Calculated properties

ligand redistribution SiBr4(g) + TiCl4(g) → SiBr3Cl(g) + TiBrCl3(g)
functional: PBE0-D3(BJ)//ωB97X-D3(BJ)
remark: not checked against measurements
298 K activation enthalpy for the singlet channel measured from the separated-reactant asymptote: 108.3 kJ mol⁻¹

reaction Co(acac)2* → Co(CH3C(O)CHC(CH2)O)(acac)* + H* on Co/Si-terminated CoSi(100) precovered with 14.1 Si per nm², 1.56 nm² cell, acac: acetylacetonate
functional: r²SCAN+rVV10//rev-vdW-DF2
remark: the same calculation in rev-vdW-DF2 missed its lab check on clean surfaces' barriers; the surface itself rearranges; the slab's lower magnetic state isn't used; may be bound too weakly, as this method favours another spin
transition-state energy referenced to the vapor-phase reactant: -0.89 eV
change in transition-state energy from the clean surface, with both energies relative to the gas: 1.37 eV

gaseous Hf(MeCp)Me, name: methyl(methylcyclopentadienyl)hafnium
functional: binary-encounter-Bethe (BEB) theory on G0W0 levels//ωB97X-D3(BJ)
remark: not checked against measurements; spin-contaminated
Maxwellian EII rate coefficient at kT_e = 2 eV: 3e-15 m³/s
Maxwellian EII rate coefficient at kT_e = 3 eV: 1.3e-14 m³/s
Maxwellian EII rate coefficient at kT_e = 5 eV: 5.6e-14 m³/s
Maxwellian EII rate coefficient at kT_e = 10 eV: 2.2e-13 m³/s

gaseous Zr(NEtMe)2, name: bis(ethylmethylamido)zirconium
functional: binary-encounter-Bethe (BEB) theory on G0W0 levels//ωB97X-D3(BJ)
remark: not checked against measurements; a ground state's spin is unsure; spin-contaminated
total electron-impact ionization cross section at the peak: 30.4 Å²
energy of the electron-impact ionisation cross-section maximum: 68 eV

ferroelectric orthorhombic ZrO2, Ce on the Zr site (CeZr)
functional: r2SCAN meta-GGA
remark: this charge state isn't settled
nearest-neighbour Ce–O distance, charge state +2: 2.11 Å
off-centre displacement of the Ce atom at charge +2: 0.16 Å

ZnEt2 adsorbed on fluorinated hexagonal La2O3(0001), with 15.0 F per nm², undissociated, 0.83 molecules/nm²
functional: HSE06-D3//r²SCAN+rVV10
remark: not checked against measurements; one of several forms of this termination; the surface is metastable, as it has a lower form
adsorption energy (negative if bound): -0.81 eV

CH3N adsorbed on the Al/Ru-terminated RuAl(110) surface
functional: rev-vdW-DF2
remark: this method missed its lab check
reaction energy to form it from the gases CH4, NH3 and H2: 0.15 eV

MoN (Pnma), Ge diffusing by the vacancy mechanism, substituting for Mo, with an Mo vacancy partner, cell setting b < c < a, rich conditions bounded by the elemental phases or by spontaneous vacancy formation, other compounds neglected
functional: RPBE on r²SCAN geometries
remark: the same calculation in r2SCAN missed its lab check; the perfect host can distort, which makes this less sure; a structure wasn't relaxed in its final electronic state; diffusion in real samples may be far faster
activation energy of diffusion with equilibrium vacancies, Mo-rich: 2.34 eV
activation energy of diffusion with equilibrium vacancies, N-rich: 1.90 eV

the product complex of the gas-phase protolysis InFI2 + HI → InI3 + HF, singlet
functional: ωB97X-D3(BJ)
separation of the hydrogen and fluorine atoms between which the reaction forms a bond: 0.94 Å
Mayer bond order of the new H–F bond made by the reaction: 0.89

CH3CH2OH* dissociation to CH3CHOH* + H* at the (111) surface of platinum
functional: RPBE//rev-vdW-DF2
remark: not checked against measurements
energy of reaction with all species adsorbed separately: -0.12 eV

C (Fd-3m), Mg on C's site next to O on C's site, in its lowest form at each charge
functional: DD-r²SCAN
relaxation volume of the defect with charge -1, electron chemical potential at the VBM: 12.3 Å³
ΔV_rel (q = -1, EF = EC): 11.4 Å³
minimum dE_f/dε over defect orientations for biaxial tensile strain in the (001) plane, q = -1, EF at the VBM: -723 meV/%
largest (most positive) strain derivative of the formation energy among defect orientations, (001) biaxial tension, charge state -1, Fermi level at the valence band maximum: -479 meV/%
minimum ∂E_form/∂ε over orientations, uniaxial tension along [110] with lateral relaxation, charge state -1, Fermi level at Ev: -432 meV/%
max. dE_f/dε over orientations (uniaxial stress ∥ [110], tensile ε > 0, q = -1, EF = E_VBM): -222 meV/%

a-InGaO (In:Ga = 1:1), Ga atom (with a share of the trapped electrons; neighbours O at 1.85 and 1.88 Å; H at 1.60 Å; nearest metal In at 2.57 Å; 1.27 Å from the defect) at an O vacancy with one H 2.4 Å away (charge -1; as H on metal; the missing O was bonded to 1 In and 2 Ga; the metals nearest to the vacant site are Ga at 1.3 Å, In at 1.9 Å, Ga at 2.2 Å, Ga at 3.6 Å and In at 3.6 Å)
functional: LAK ΔSCF on r²SCAN geometries
remark: not checked against measurements; a learned potential made the glass; metals trap two of the electrons, and in HSE06 such forms are almost never as stable as charge +1; without the cell's charged background, about 0.2 eV higher per unit of positive charge
ΔEB(Ga 2p) with respect to the pristine-film Ga average: -0.78 eV

chlorinated α-Al2O3(0001), with 5.1 terminal Cl and 5.1 bridging OH per nm², O atom (in C9H21O3Ti; bonded to C and Ti) of the adsorbed product of the step O-H* + Ti(OiPr)4 → O-Ti(OiPr)3* + iPrOH, coverage 0.73 per nm²
functional: r²SCAN on r²SCAN+rVV10 geometries
remark: the product may have lower forms
O Bader charge (ground state): -1.05 e
Bader atomic charge q(O) in the core-hole final state, hole charge counted: -0.67 e
Bader electron gain ΔN of the adsorbate in response to core ionization (overestimates the transferred charge): 0.27

4-atom zinc cluster on the (0001) surface of titanium, lowest-energy structure found, unreacted with the surface
functional: GGA-PBEsol
remark: the same calculation in r2SCAN+rVV10 missed its lab check; a larger cell may hold a lower, longer shape; the program warned about an electronic state; the slab's magnetism may be an artefact
−E_form per atom of the adsorbed cluster, relative to isolated adatoms (positive = stable): 0.08 eV
binding energy of one atom to the rest of the adsorbed cluster, relative to an isolated adatom (positive if bound): 0.14 eV
energy per atom above the bulk-metal reference: -0.37 eV
per-atom atomization energy of the supported cluster, to free atoms and the bare surface: 1.95 eV
ΔE of fission into supported clusters of size 2 and 2: 0.19 eV

a-In–Ga–Zn–O with cation ratio In:Ga:Zn = 1:3:6, O vacancy holding one H (charge 0; as H on metal; the missing O was bonded to 1 Ga and 3 Zn; nearest metals Zn at 1.6 Å, Ga at 1.8 Å, Zn at 2.2 Å, Zn at 2.7 Å and Zn at 3.5 Å)
functional: LAK on r²SCAN geometries
remark: not checked against measurements; a learned potential made the glass; this form is never the stable one in HSE06
square root of the second central moment of the full EPR spectrum due to In, Ga and H hyperfine interactions: 63.3 mT
RMS field spread σB of the whole In, Ga and H EPR hyperfine pattern about its center of gravity (largest single-nucleus contribution excluded): 18.6 mT
spin participation ratio (as a fraction of a cell of about 150 atoms): 0.047

wurtzite AlN (P63mc), Sc–N complex (Sc_Al–N_i), charge -3, Cs symmetry, local vibrational mode: the 3rd highest of 3, mostly of atoms other than the defect's N
functional: RPBE at r²SCAN's lattice
harmonic frequency calculated in the 72-atom host supercell with one k-point: 1019 cm^-1